DFT results

- monoclinic (P21/c) Hf0.5Zr0.5O2 with Al on 6.25% of the cation sites, Ga on 6.25% of the cation sites and compensating vacancies on 3.12% of the O sites, stress-free, one quasi-random Hf14Zr14Al2Ga2O62 cell: DFT-PBEsol mean static dielectric constant at fixed strain 18.6, minimum principal value of the static relative permittivity tensor at fixed strain 16.3, intermediate principal component of the static permittivity tensor (clamped) 18.9, largest principal static relative permittivity ε^S 20.6
- gas-phase ligand exchange Ru(CH3)Cp(CO)2 + AlH3 → RuH(CH3)(CO)2 + AlH2Cp: ωB97X-D3(BJ) S(TS) − ΣS(isolated starting reactants) at 298 K and 1 bar for step 1 of 2 on the singlet path -152.6 J/(mol K), ΔZPE‡ relative to separated reactants (singlet path, step 1 of 2) 6.1 kJ mol⁻¹
- wurtzite AlN (space group P63mc), Os on Al's site, charge +1, atom: N with 3 Al at 1.91 Å and 1 Os at 1.96 Å, 2.0 Å from the defect: PBEsol ΔSCF on r2SCAN geometries (remark: such values missed their lab check) N 1s core-electron binding energy shift (ΔCEBE) relative to the pristine lattice 1.09 eV
- single platinum atom on the (111) face of iridium: r2SCAN+rVV10 (remark: this method missed its lab check on barriers) lowest-barrier direction's hop activation energy 0.287 eV